{"compound": "BeBi", "space_group": "Pmma", "method": "optB86b-vdW", "magnetic moment [Bohr magnetons per atom]": 0.0}
{"compound": "AlCsTe4Zn2", "space_group": "Ima2", "method": "HSEsol", "computed direct gap E_g^dir [eV]": 2.93, "computed band gap in the presence of spin-orbit coupling [eV]": 2.62, "density [g/cm³]": 4.38, "E_hull (compound itself excluded from the hull) [meV per atom]": 47}
{"compound": "NiO6Rb2Te", "space_group": "P-3m1", "method": "B3LYP", "computed direct gap E_g^dir [eV]": 3.64, "density [g/cm³]": 4.28, "E_hull (compound itself excluded from the hull) [meV per atom]": 93}
{"compound": "BeCo16Fe8Sn7", "space_group": "Fm-3m", "method": "DFT-r2SCAN", "largest site-resolved magnetic moment [μB]": 3.17, "volume magnetization μ_0M [T]": 1.31, "abs(P(E_F)) [%]": 100, "energy advantage of parallel spin alignment over the best alternative arrangement [meV per magnetic atom]": 133}
{"compound": "BaCuGa", "space_group": "I41md", "method": "DFT-r2SCAN", "cell volume per atom [Å^3/atom]": 27}
{"compound": "KCuAu4", "space_group": "Cmmm", "system": "(131) surface", "method": "DFT-r2SCAN", "specific surface energy [J m⁻²]": 0.8}
{"compound": "GaAlN2", "space_group": "R3m", "method": "DFT-HSE06", "computed bandgap [eV]": 3.9}
{"compound": "Cd2MgO3", "space_group": "Cmc21", "method": "DFT-r2SCAN", "cell volume per atom [Å^3/atom]": 15}
{"compound": "La6Rh5", "space_group": "P-31m", "system": "(11-20) slab", "method": "DFT-r2SCAN", "specific surface energy [J m⁻²]": 1.0}
{"compound": "UTaC2", "space_group": "P63/mmc", "system": "neutral C vacancy", "method": "DFT-r2SCAN", "ΔM_tot per vacancy [μB]": 1.44}
{"compound": "Cu4NiZn", "space_group": "C2", "system": "(001) slab", "method": "RPBE", "remark": "relaxed again to a volume 8% larger than its try's", "adsorption energy of atomic hydrogen at the GGA-RPBE level [eV]": -0.12}
{"compound": "Ga3LiNi8O16", "space_group": "C2", "method": "r²SCAN+U", "formation energy per atom [eV/atom]": -1.4}
{"compound": "RbNaY2O4", "space_group": "P63/mmc", "method": "DFT-r2SCAN", "density [g/cm³]": 4.73, "cohesive energy E_c [eV/atom]": 5.68}
{"compound": "AsB2P", "space_group": "P3m1", "system": "hydrogen interstitial defect", "method": "the study of a defect (r²SCAN, against HSE06's band edges)", "defect formation energy at mid-gap under the most favorable growth conditions [eV]": 2.93}
{"compound": "ZnSnP2", "space_group": "P-4m2", "method": "DFT-r2SCAN", "cell volume per atom [Å^3/atom]": 23}
{"compound": "Sc5Se4Te4", "space_group": "P1", "method": "r²SCAN+rVV10", "formation energy per atom [eV/atom]": -1.6}
{"compound": "AlBeNd3S7", "space_group": "P63", "method": "DFT-r2SCAN", "formation energy per atom [eV/atom]": -2.0}
{"compound": "CI2Y2", "space_group": "R-3m", "system": "hydrogen interstitial defect", "method": "r²SCAN+rVV10, against HSE06's band edges", "formation energy of H_i⁺ at the VBM [eV]": -0.80}
{"compound": "TlReTcO8", "space_group": "P-1", "method": "r²SCAN+rVV10", "magnetic moment [Bohr magnetons per atom]": 0.0}
{"compound": "AlB3O6", "space_group": "P21/c", "method": "G₀W₀@r²SCAN", "computed electronic energy gap E_g in the G0W0 approximation [eV]": 8.91}
{"compound": "LiNb6O12", "space_group": "P-1", "method": "DFT-r2SCAN", "shear modulus [GPa]": 96, "tensile modulus [GPa]": 251}
{"compound": "Se2Si", "space_group": "I-42d", "method": "DFT-HSE06", "magnetic moment [Bohr magnetons per atom]": 0.0}
{"compound": "Al2MgO4", "space_group": "Cm", "method": "DFT-r2SCAN", "bulk elastic modulus [GPa]": 200, "observed": "Al2MgO4 (spinel, Fd-3m): bulk modulus = 196 GPa"}
{"compound": "Sc7Ge2B10Bi", "space_group": "P3m1", "method": "DFT-r2SCAN", "cell volume per atom [Å^3/atom]": 13}
{"compound": "MnO5Te", "space_group": "P21/c", "method": "r²SCAN+U", "largest site-resolved magnetic moment [μB]": 2.48, "volume magnetization μ_0M [T]": 0.00, "energy advantage of parallel spin alignment over the best alternative arrangement [meV per magnetic atom]": -2}
{"compound": "C12Hf6KO6RbTi9", "space_group": "P312", "method": "DFT-PBEsol", "cell volume per atom [Å^3/atom]": 12}
{"compound": "Pt8V", "space_group": "I4/mmm", "system": "(110) slab", "method": "DFT-r2SCAN", "specific surface energy [J m⁻²]": 1.9}
{"compound": "ordered MgGe0.5Si0.5N2", "space_group": "Pc", "method": "DFT-r2SCAN", "cell volume per atom [Å^3/atom]": 11}
{"compound": "Ce2Ni4Al3", "space_group": "Cmce", "method": "DFT-r2SCAN", "computed bandgap [eV]": 0.0}
{"compound": "NbS2Sn", "space_group": "R-3m", "method": "r²SCAN+rVV10", "shear modulus [GPa]": 25, "tensile modulus [GPa]": 68}
{"compound": "Cu5S4Y", "space_group": "R3m", "method": "DFT-r2SCAN", "cell volume per atom [Å^3/atom]": 16}
{"compound": "Ba2CuO3ScTe", "space_group": "P4/nmm", "method": "HSE06+D3", "formation energy per atom [eV/atom]": -2.6}